Hg2Ge2N3As (C2) by LDA -> ΔHf 0.1 eV atom⁻¹